Computed values

NaCdF3 [R3c], cell parameters taken from NaHgF3 by DFT-LDA (remark: doubtful: it relaxed to a cell whose proportions differ from the given one's by over 8%) -> stiffness matrix element C33 59.09 GPa, stiffness matrix element C44 15.25 GPa, ν_H 0.356, longitudinal wave velocity of the polycrystalline aggregate 4.214 km/s, isotropic aggregate V_S 1.994 km/s, elastic Debye temperature θ_D 282.6 K
ScRhSnAl4 [P4/mmm], cell parameters taken from ScRhGaAl4 by DFT (r2SCAN) -> stiffness matrix element C33 246.9 GPa, stiffness matrix element C44 54.75 GPa, ν_H 0.291, longitudinal wave velocity of the polycrystalline aggregate 6.502 km/s, isotropic aggregate V_S 3.532 km/s, elastic Debye temperature θ_D 458.5 K
Sc3Au2Ga [P4/mmm] by DFT (PBEsol) -> stiffness matrix element C33 134.4 GPa, stiffness matrix element C44 57.76 GPa, ν_H 0.326, longitudinal wave velocity of the polycrystalline aggregate 4.250 km/s, isotropic aggregate V_S 2.157 km/s, elastic Debye temperature θ_D 271.2 K
TiAuAg [I4mm], cell parameters taken from ScAuAg by DFT (PBEsol) -> stiffness matrix element C33 165.0 GPa, stiffness matrix element C44 55.50 GPa, highest spin moment of any atom 0.378 μB